According to r2SCAN, AgLi2LaP2 [P-3m1] (uniaxial [0001] strain of +3%) has a volume of 18.6 Å3/atom.